Formula	Symmetry	Case	Theory	Remark	E_f [eV]
Zn8S3Se3Te2	P3m1	neutral Zn vacancy (site 4 of 8), 48-atom cell, from the pure elements	DFT-LDA	doubtful: it includes the strain energy of another functional's geometry	2.94
RhZnSb	F-43m, #216	neutral Sb vacancy defect (Vac_Sb), 24-atom cell, from the pure elements	rMS-RPBEl	doubtful: it includes the strain energy of another functional's geometry	2.82
YSc₂Hf₃N₆	C2/m, #12	neutral Hf vacancy defect (Vac_Hf) (site 2 of 2), 36-atom cell, from the pure elements	r2SCAN+SOC	doubtful: it includes the strain energy of another functional's geometry	3.34
mercury selenide	-	neutral Hg vacancy defect (Vac_Hg) in a sheet, 32-atom cell, Hg-rich	GGA-PBEsol	-	1.22
Mg3ScZn8	P3m1	neutral Zn vacancy (site 1 of 4), 36-atom cell, from the pure elements	DFT-LDA	doubtful: it includes the strain energy of another functional's geometry	0.92
BaNi₄Ga₆	P-6m2, #187	neutral Ga vacancy defect (Vac_Ga) (12-fold site), 33-atom cell, from the pure elements	r2SCAN+rVV10	-	1.63
Sn₂Ge₃Si₇	Pm, #6	neutral Si on the Sn site (Si_Sn) (next to 4 Si), 24-atom cell, from the pure elements	PET-MAD-S 1.6 (machine-learned potential)	-	-0.32
SnGe₂Si₉	Cm, #8	neutral Sn self-interstitial (Snᵢ), 36-atom cell, from the pure elements	SevenNet-l3i5 (machine-learned potential)	-	3.39